| Compound | Symmetry | System | Functional | Remark | Result |
|---|---|---|---|---|---|
| Y₂IrRh₃Ge₄ | P-4m2, tetragonal | neutral Ir self-interstitial (Irᵢ), 30-atom cell | hybrid DFT (HSE06) | - | D(E) averaged from about 0.4 eV below to about 0.4 eV above E_F 0.297 states/eV per atom |
| zinc blende gallium phosphide | - | Cr-on-Ga substitution (Cr_Ga), 1 in 27 | PBEsol+DMFT | - | largest persistent d-electron local moment in the paramagnet 3.276 μB; instantaneous d-shell moment (maximum over sites) 3.524 μB |
| V₅Cr₆MoGe₄ | C2, monoclinic | - | DFT (r2SCAN) | - | average volume per atom 13 Å³ per atom |
| NbWS₂Se₂ | Cm, monoclinic | neutral Cu in an interstitial position (Cuᵢ), 24-atom cell, from the pure elements | r2SCAN+rVV10+SOC | doubtful: it includes the strain energy of another functional's geometry | energy of formation -0.4 eV |
| Ti₈C₃N₄ | C2/m, monoclinic | P-on-C substitution (P_C) (site 2 of 2), 1 in 6 | HISS | - | D(E) averaged from about 0.4 eV below to about 0.4 eV above E_F 0.257 states/eV per atom |
| RbHg₂InTe₄ | I222, orthorhombic | (010)-oriented surface, 4.4 Å film | HISS+SOC | - | computed direct band gap 3.038 eV |
| YIrPtSi2 | P4/nmm | (100) surface, 10.2 Å film | HSE12 | doubtful | work function 4.5 eV |
| Ba2SrIn | I-4 | (100) surface, 14.1 Å film | hybrid DFT (HSE06) | - | D(E) averaged from about 0.2 eV below to about 0.2 eV above E_F 0.978 states/eV per atom |